{"formula": "gaseous PMe2", "case": "name: dimethylphosphorus", "xc": "ωB97M-V//ωB97X-D3(BJ)", "P 3p character of the vertically ionized orbital [%]": 89, "H 1s character of the vertically ionized orbital [%]": 10, "RMS radius of the orbital vacated by vertical ionization [angstrom]": 1.6}
{"formula": "gaseous PH2(iPr)", "case": "name: isopropylphosphine", "xc": "ωB97M-V//ωB97X-D3(BJ)", "P 3p character of the vertically ionized orbital [%]": 69, "P 3s character of the vertically ionized orbital [%]": 11, "C 2p character of the vertically ionized orbital [%]": 11, "H 1s character of the vertically ionized orbital [%]": 6, "RMS radius of the orbital vacated by vertical ionization [angstrom]": 1.7}
{"formula": "gaseous TaF5(PH3)", "case": "name: pentafluoro(phosphine)tantalum", "xc": "ωB97M-V//ωB97X-D3(BJ)", "P 3p character of the vertically ionized orbital [%]": 54, "F 2p character of the vertically ionized orbital [%]": 24, "P 3s character of the vertically ionized orbital [%]": 8, "H 1s character of the vertically ionized orbital [%]": 7, "RMS radius of the orbital vacated by vertical ionization [angstrom]": 1.9}
{"formula": "gaseous PH2Cl", "case": "name: chlorophosphine", "xc": "ωB97M-V//ωB97X-D3(BJ)", "P 3p character of the vertically ionized orbital [%]": 45, "Cl 3p character of the vertically ionized orbital [%]": 34, "P 3s character of the vertically ionized orbital [%]": 12, "H 1s character of the vertically ionized orbital [%]": 7, "RMS radius of the orbital vacated by vertical ionization [angstrom]": 1.7}